DFT results

tetragonal ordered CdTe$_{0.5}$Se$_{0.5}$ in P$\bar{4}$m2, No. 115 by PET-OMat-S (machine-learned potential) => energy of mixing from CdTe and CdSe in the F-43m structure 12.14 meV/atom